Formula; Space group; Case; Functional; Remark; Result; expt.
Mg₂Zn₃SeS₄; I-4m2, tetragonal; -; strained cells' levels (r²SCAN, without spin-orbit coupling); -; deformation potential E_def of the valence band 2.1 eV; -
KLiTe; P4/nmm, tetragonal; -; r2SCAN; -; c-axis lattice thermal conductivity at room temperature from the Boltzmann transport equation with r2SCAN 1.45 W m-1 K-1; -
Cu₂MgSnS₄; Pmn2₁, orthorhombic; temperature: 300, bands: hse06, carriers: holes, doping: 19; strained cells' levels (r²SCAN, without spin-orbit coupling); -; deformation potential E_def of the valence band 1.0 eV; -
Cu₂MgSiS₄; Pmn2₁, orthorhombic; -; AMSET (r²SCAN's bands fitted to HSE06's, with spin-orbit coupling); -; "hole mobility at p = 10¹⁹ cm⁻³ and 300 K (AMSET) 21 cm² V⁻¹ s⁻¹; intrinsic hole–polar-phonon scattering rate at room temperature 40.3 per ps; relative contribution of polar optical phonons to hole scattering in the pure crystal at room temperature 91 %"; -
LaAgCdP₂; P3m1, trigonal; gap: HSE06, wavelength: 589, thickness: 500; r2SCAN; -; theoretical Kane energy parameter of the lowest vertical band-to-band transition 1.88 eV; -
Rb2GeF6; P-3m1; -; r²SCAN, of the electrons alone, at long wavelengths; -; "refractive index anisotropy (Δn) 0.015; RI 1.451"; Rb2GeF6 (phase not stated): refractive index = 1.3898 (at 589 nm, least principal value)
half-Heusler ScPtSb; F-43m; (110) surface; r²SCAN+rVV10; -; work function Φ 4.0 eV; -
KNaTe; P6₃/mmc, hexagonal; -; r²SCAN+rVV10; without LO-TO splitting; highest phonon wavenumber at q = 0 (without LO–TO splitting) 189 cm^-1; -
NaCuTe; P4/nmm, tetragonal; -; r2SCAN; -; net magnetic moment μ 0.0 μ_B/atom; -
full-Heusler Fe2NbAl; Fm-3m; -; r2SCAN; -; formation energy from the elements -0.2 eV atom⁻¹; -
half-Heusler LiCdSb; -; -; HSE06+D3; -; mean atomic volume 23 Å^3/atom; -
Tl₂BeSiTe₄; I-42m, tetragonal; -; HSE06; -; theoretical smallest direct gap 0.81 eV; -